According to r2SCAN+rVV10, acetylacetone (enol) adsorbed on bare hexagonal La2O3(0001) (coverage 0.83 per nm², intact) (remark: at best metastable, as a reacted form is lower in r2SCAN+rVV10) has a shortest bond length between an C atom of the adsorbate and an La atom of the surface of 2.87 Å, a shortest bond length between an O atom of the adsorbate and an La atom of the surface of 2.48 Å, a shortest bond length between an C atom of the adsorbate and an O atom of the surface of 1.43 Å, a largest C-C bond length change, adsorbed minus free molecule of 0.138 Å, a largest-magnitude change in C-O bond length on adsorption (signed) of 0.123 Å and a largest-magnitude change in O-H bond length on adsorption (signed) of -0.033 Å.